Calculated properties

MnZnO₂ (Cm); rigid-ion Morse (force field) (remark: doubtful); θD from elastic constants 326.5 K
ordered Mg₀.₈Zn₀.₂S₀.₄Te₀.₆ (R3m); PET-OMat-S (machine-learned potential); polycrystalline shear modulus in the Voigt-Reuss-Hill approximation 15.67 GPa; Young's modulus (Voigt–Reuss–Hill average) 41.76 GPa; ν_VRH 0.332; longitudinal sound speed in the polycrystalline material 4.205 km s⁻¹; transverse acoustic velocity vT in polycrystalline form 2.108 km s⁻¹; θD from elastic constants 229.9 K
cubic disodium sulfide, -1.6% biaxial strain in the (001) plane; PBE; theoretical minimum direct band gap 2.527 eV
Pb₂MgF₆ (P-3m1); PBE; average volume per atom 16 Å³/atom
BaMnSb2 (I4/mmm), +2% biaxial strain in the (001) plane; LDA; total magnetic moment per atom 0.0 μ_B/atom
Sn3MgO4 (Amm2), +1.6% biaxial strain in the (001) plane; PBE+D3(BJ); longest O bond length in the first coordination shell 2.264 Å; out-of-plane strain normal to (001) -1.437 %
RuIr₂NbO₈ (Cmm2), +0.5% biaxial strain in the (001) plane; PBEsol; longest Ir bond length in the first coordination shell 2.070 Å; out-of-plane strain normal to (001) -0.500 %
Bi₂Ga₂AlN₅ (I-4m2); PBEsol (remark: doubtful); total density of states (TDOS) at EF 0.155 states/eV per atom
Li₂MgIn (Fm-3m); PBEsol; average volume per atom 18 Å³/atom
CdZnO2 (P3m1), -0.75% biaxial strain in the (0001) plane; PBE; a-axis lattice constant 3.389 Å; unit-cell edge length c 17.27 Å; ρ 6.085 g/cm^3; mean nearest-neighbour (NN) spacing 2.054 Å; shortest O–neighbor distance in the first coordination shell 1.962 Å; longest O bond length in the first coordination shell 2.214 Å
CoNi3GeSi3 (Pm); MACE-MPA-0 (machine-learned potential); formation energy per atom -0.5 eV/atom
ordered Si₀.₅Ge₀.₂₅Sn₀.₂₅ (R3m); PET-MAD-S 1.6 (machine-learned potential); average volume per atom 24 Å³/atom
Bi2MoO6 (Cmce), at 12 GPa; PBEsol; a-axis lattice constant 5.264 Å; b lattice parameter 15.35 Å; unit-cell edge length c 5.353 Å; ρ 9.367 g/cm^3; mean nearest-neighbour (NN) spacing 2.042 Å; shortest Mo–neighbor distance in the first coordination shell 1.853 Å; vs observed: Bi2MoO6 (γ, koechlinite, Pca21) at ambient pressure: density 8.26 g/cm³ (pycnometry)
HfSi₂O₆ (C2), +1.6% biaxial strain in the (001) plane, other dimensions held; PBE; mean nearest-neighbour (NN) spacing 1.669 Å; shortest Si–neighbor distance in the first coordination shell 1.632 Å; longest Si bond length in the first coordination shell 1.640 Å
RbTlTe (Pnma); PBEsol; ρ 5.667 g/cm^3; mean nearest-neighbour (NN) spacing 3.307 Å; a-axis lattice constant 8.117 Å; b lattice parameter 5.104 Å; unit-cell edge length c 11.81 Å; average of the 4 shortest interatomic distances from the Rb site 3.614 Å
ordered HgSe₀.₇₅Te₀.₂₅ (P3m1); r2SCAN; average volume per atom 31 Å³/atom
RhCu (Cmmm); LDA; formation energy per atom 0.2 eV/atom
ScIn₂GaO₆ (R3), +1.2% biaxial strain in the (0001) plane; PBE; elastic strain energy 3.183 meV atom⁻¹; average in-plane normal stress (+ tensile, − compressive) 3.827 GPa
WSSe (P-6m2), +1.5% biaxial strain in the (0001) plane; PET-OMat-S+D3(BJ) (machine-learned potential); average volume per atom 19 Å³/atom
NaBiF2Br2 (P4mm), +2% biaxial strain in the (001) plane, other dimensions held; PBE+D4; theoretical minimum direct band gap 1.652 eV
CuAu-ordered Ga₀.₅Al₀.₅N (P-4m2), +1.5% shear strain between [110] and [001]; PBEsol; elastic strain energy 1.246 meV atom⁻¹; shear stress component 2.448 GPa
SnReSe₂Te₂ (Pm), at 3 GPa; r²SCAN+rVV10; a-axis lattice constant 5.802 Å; b lattice parameter 3.451 Å; unit-cell edge length c 7.246 Å; ρ 8.262 g/cm^3; mean nearest-neighbour (NN) spacing 2.592 Å; shortest Sn–neighbor distance in the first coordination shell 2.748 Å
IrAg3 (Pmm2); PBEsol (remark: doubtful); average band velocity magnitude at EF 3.741 10⁵ m/s
ordered W₀.₁₂₅Mo₀.₈₇₅N (P-6m2), +0.5% uniaxial strain along [0001]; PBEsol; a-axis lattice constant 2.830 Å; unit-cell edge length c 22.75 Å; ρ 10.18 g/cm^3; mean nearest-neighbour (NN) spacing 2.145 Å; shortest N–neighbor distance in the first coordination shell 2.122 Å; longest N bond length in the first coordination shell 2.232 Å